DFT results

We ran PBEsol on potassium lutetium sulfide (KLuS2) [R-3m] and found that its hole eff. mass (directional harmonic avg.) is 0.473 m_e, its shear modulus (VRH average) is 32.36 GPa, its VRH Young's modulus is 79.60 GPa, its C11 is 101.1 GPa and its C12 is 25.36 GPa.

When YbCs2BrCl3 [Cmmm] is calculated with mTASK (remark: doubtful), the hole eff. mass (directional harmonic avg.) is 4.500 m_e.

We ran rVV10 on C3H7PO2 [P-1] (at 4 GPa) and found that its hole eff. mass (directional harmonic avg.) is 1.713 m_e.

When C12H12N2Te2 [P-1] (at 4 GPa) is calculated with r2SCAN, the hole eff. mass (directional harmonic avg.) is 0.830 m_e.